Simulation summary

DFT (LDA) gives the neutral point defect V_P (site 3 of 3) in Ca2Cu6P5 (I4/mmm, tetragonal) (26-atom simulation cell) a density of states within about 0.4 eV of the Fermi energy of 0.223 states/eV per atom.
hybrid DFT (HSE06) predicts that the neutral point defect V_Cu (next to 9 Al and 3 Mo) in Al8Cu2MoNb (P312, trigonal) (36-atom simulation cell) has a density of states within about 0.4 eV of the Fermi energy of 0.403 states/eV per atom.
DFT (PBEsol) predicts that Al2GeSe (Pmmm, orthorhombic) has a density of states within about 0.4 eV of the Fermi energy of 0.266 states/eV per atom.
OFR2 predicts that the point defect Li_Cu in CuPt2Zn (P4/mmm, tetragonal) (1 in every 8 substituted) has a density of states within about 0.4 eV of the Fermi energy of 0.522 states/eV per atom.